DFT results

[GGA-PBEsol] Ti2CSi (#166), (10-10) biaxial strain, ε = +1.5%: lattice strain perpendicular to the (10-10) planes = -0.976 %
[GGA-PBE] TaWC2 (R-3m), -4.5% biaxial strain in the (10-10) plane: lattice strain perpendicular to the (10-10) planes = 4.045 %
[GGA-PBEsol] GeSb2Te4 (#166), (10-10) biaxial strain, ε = +1.5%: lattice strain perpendicular to the (10-10) planes = -1.801 %
[GGA-PBEsol] Nb2CN (#166), (10-10) biaxial strain, ε = -1%: lattice strain perpendicular to the (10-10) planes = 0.677 %
[GGA-PBEsol] trigonal Ti2C (#166), (10-10) biaxial strain, ε = -0.5%: lattice strain perpendicular to the (10-10) planes = 0.283 %
[GGA-PBEsol] CdAu4La2Ge (#166), (10-10) biaxial strain, ε = +2.4%: lattice strain perpendicular to the (10-10) planes = -2.902 %
[GGA-PBE] NiCoSi4 (#166), (10-10) biaxial strain, ε = +3%: lattice strain perpendicular to the (10-10) planes = -2.322 %
[r²SCAN] ordered GaTe0.5S0.5 (#166), (10-10) biaxial strain, ε = -1%: lattice strain perpendicular to the (10-10) planes = 2.653 %